## RhPb2 (Cmce)
SCAN results
remark: doubtful: it includes the strain energy of another functional's geometry
energy of formation: -0.09 eV/atom

## Sr2AgHgBi2 (P3m1), superlattice period 2 + 2
PET-MAD-S 1.6 (machine-learned potential) results
energy of formation: -0.68 eV/atom

## LaPrFe2Ge6 (Pmn21), 2 + 2 superlattice
PET-OMat-S (machine-learned potential) results
energy of formation: -0.51 eV/atom

## W8CoNi (P4/m), superlattice period 1 + 1
optPBE-vdW results
remark: doubtful: it includes the strain energy of another functional's geometry
energy of formation: 0.21 eV/atom

## ordered Hf0.5Ti0.5Pd3 (P4/mmm), superlattice period 1 + 1
r²SCAN+SOC results
remark: doubtful: it includes the strain energy of another functional's geometry
energy of formation: -0.76 eV/atom

## ordered YSn0.5Ge0.5 (Amm2), superlattice period 3 + 3
HSE06 results
energy of formation: -0.92 eV/atom

## Au6CuPdIn2 (P3m1), 1 + 1 superlattice
r²SCAN-L results
remark: doubtful: it includes the strain energy of another functional's geometry
energy of formation: -0.05 eV/atom

## YLu (P-6m2), superlattice period 3 + 3
HSE06 results
energy of formation: 0.00 eV/atom

## Y10CP (R-3m), 2 + 2 superlattice
r²SCAN+D3(BJ)-ATM results
remark: doubtful: it includes the strain energy of another functional's geometry
energy of formation: -0.36 eV/atom

## LaAuInGa2 (Imm2)
r2SCAN results
energy of formation: -0.68 eV/atom

## BaZrAs2 (P63/mmc)
SevenNet-0 (machine-learned potential) results
energy of formation: -1.10 eV/atom

## HfMoTa2O8 (P2/m), superlattice period 2 + 2
LDA results
remark: doubtful: it includes the strain energy of another functional's geometry
energy of formation: -2.86 eV/atom

## Nb3Ta2Mo2 (R-3m)
PBEsol results
energy of formation: -0.10 eV/atom

## HfTiSeTe3 (Pm)
rev-vdW-DF2 results
energy of formation: -0.87 eV/atom

## GdYRu2Pd2 (Pmma), superlattice period 2 + 2
r2SCAN results
remark: doubtful: it includes the strain energy of another functional's geometry
energy of formation: -0.51 eV/atom

## SrMgNiPdSi2 (P2/c), superlattice period 2 + 2
r2SCAN results
energy of formation: -0.60 eV/atom